First-principles data

When Cs$_6$Au$_2$Br$_3$Cl in C2/m is calculated with r2SCAN+rVV10, the field gradient Vzz (Au) is 0.31 ×10²¹ V/m², the field gradient's asymmetry (Au) is 0.22, the quadrupole coupling size (Au) is 4.14 MHz and the highest NQR line (Au) is 2.09 MHz.
We ran r2SCAN meta-GGA on AcPtAl$_2$Ge in I4mm and found that its field gradient Vzz (Ge) is -0.47 ×10²¹ V/m², its quadrupole coupling size (Ge) is 2.22 MHz and its highest NQR line (Ge) is 0.370 MHz.
We ran r2SCAN meta-GGA on Ti$_{11}$Rh$_9$Pt$_4$ in Cmmm and found that its field gradient Vzz (Pt) is 12.2 ×10²¹ V/m² and its field gradient's asymmetry (Pt) is 0.04.
When Pd$_2$PtAl$_3$ in P4/mmm is calculated with r2SCAN meta-GGA, the field gradient Vzz (Pt) is -2.15 ×10²¹ V/m² and the field gradient's asymmetry (Pt) is 0.00.
When ZrPtZn2 in Cmcm is calculated with r2SCAN meta-GGA, the field gradient Vzz (Pt) is -11.7 ×10²¹ V/m² and the field gradient's asymmetry (Pt) is 0.22.
We ran r2SCAN+U+rVV10 on IrFe2I8 in Cm and found that its field gradient Vzz (Ir) is -1.17 ×10²¹ V/m², its field gradient's asymmetry (Ir) is 0.95, its quadrupole coupling size (Ir) is 23.1 MHz and its highest NQR line (Ir) is 13.2 MHz.
We ran r2SCAN meta-GGA on Ba$_2$IrAgC in P4/mmm and found that its field gradient Vzz (Ir) is -91.3 ×10²¹ V/m² and its field gradient's asymmetry (Ir) is 0.00.
When La$_2$Rh$_3$PtIn$_2$ in P3m1 is calculated with r2SCAN meta-GGA, the field gradient Vzz (Pt) is 6.34 ×10²¹ V/m² and the field gradient's asymmetry (Pt) is 0.00.
We ran r2SCAN+rVV10 on CsHg$_2$VCl$_8$ in P-1 and found that its field gradient Vzz (Hg) is -29.4 ×10²¹ V/m² and its field gradient's asymmetry (Hg) is 0.40.
When Sc$_5$Pt$_2$Au$_2$ in Cmce is calculated with r2SCAN meta-GGA, the field gradient Vzz (Pt) is 29.8 ×10²¹ V/m², the field gradient's asymmetry (Pt) is 0.35, the field gradient Vzz (Au) is -18.4 ×10²¹ V/m², the field gradient's asymmetry (Au) is 0.13, the quadrupole coupling size (Au) is 244 MHz and the highest NQR line (Au) is 122 MHz.
When CaAu$_3$Al$_7$ in R-3c is calculated with r2SCAN meta-GGA, the field gradient Vzz (Au) is -11.1 ×10²¹ V/m² and the field gradient's asymmetry (Au) is 0.50.
We ran r2SCAN meta-GGA on Pt$_4$Cu$_3$Ga in P4/mmm and found that its field gradient Vzz (Pt) is 5.25 ×10²¹ V/m² and its field gradient's asymmetry (Pt) is 0.75.
When La$_2$AgAuGe$_2$ in P-6m2 is calculated with r2SCAN meta-GGA, the field gradient Vzz (Au) is 43.7 ×10²¹ V/m², the field gradient's asymmetry (Au) is 0.00, the quadrupole coupling size (Au) is 578 MHz and the highest NQR line (Au) is 289 MHz.
When PbCrOsO$_6$ in P312 is calculated with r2SCAN meta-GGA, the field gradient Vzz (Os) is -15.9 ×10²¹ V/m², the field gradient's asymmetry (Os) is 0.00, the quadrupole coupling size (Os) is 332 MHz and the highest NQR line (Os) is 166 MHz.
We ran r2SCAN meta-GGA on BaIrO3 in P63mc and found that its field gradient Vzz (Ir) is 26.2 ×10²¹ V/m² and its field gradient's asymmetry (Ir) is 0.00.
We ran r2SCAN+rVV10 on Tl2OsBr6 in I4/mmm and found that its field gradient Vzz (Os) is 32.8 ×10²¹ V/m², its field gradient's asymmetry (Os) is 0.00, its quadrupole coupling size (Os) is 683 MHz and its highest NQR line (Os) is 341 MHz.
We ran r2SCAN meta-GGA on LaPd$_3$Pt$_2$ in P6/mmm and found that its field gradient Vzz (Pt) is -12.3 ×10²¹ V/m² and its field gradient's asymmetry (Pt) is 0.00.
We ran r2SCAN meta-GGA on CeIrAl$_4$Si$_2$ in P4/mmm and found that its field gradient Vzz (Ir) is 10.2 ×10²¹ V/m², its field gradient's asymmetry (Ir) is 0.26, its quadrupole coupling size (Ir) is 202 MHz and its highest NQR line (Ir) is 102 MHz.
When RbYHgBr$_6$ in P-31c is calculated with r2SCAN+rVV10, the field gradient Vzz (Hg) is -1.23 ×10²¹ V/m², the field gradient's asymmetry (Hg) is 0.00, the quadrupole coupling size (Hg) is 11.5 MHz and the highest NQR line (Hg) is 5.77 MHz.
When Ti$_2$IrZn in P4/mmm is calculated with r2SCAN meta-GGA, the field gradient Vzz (Ir) is 16.0 ×10²¹ V/m² and the field gradient's asymmetry (Ir) is 0.00.
We ran r2SCAN+rVV10 on Ta$_2$IrSe$_6$ in C2/m and found that its field gradient Vzz (Ir) is 8.36 ×10²¹ V/m², its field gradient's asymmetry (Ir) is 0.45, its quadrupole coupling size (Ir) is 165 MHz and its highest NQR line (Ir) is 85.2 MHz.
We ran r2SCAN meta-GGA on La$_2$MgAl$_2$ in P4/mbm and found that its field gradient Vzz (La) is 8.18 ×10²¹ V/m², its field gradient's asymmetry (La) is 0.15, its quadrupole coupling size (La) is 40.7 MHz, its highest NQR line (La) is 8.71 MHz, its field gradient Vzz (Mg) is 1.49 ×10²¹ V/m² and its field gradient's asymmetry (Mg) is 0.00.
When Sr3EuIrO6 in R-3c is calculated with r2SCAN meta-GGA, the field gradient Vzz (Ir) is 15.9 ×10²¹ V/m² and the field gradient's asymmetry (Ir) is 0.00.
We ran r2SCAN meta-GGA on BaPdPtIn$_2$ in P4/nmm and found that its field gradient Vzz (Pt) is -7.35 ×10²¹ V/m² and its field gradient's asymmetry (Pt) is 0.00.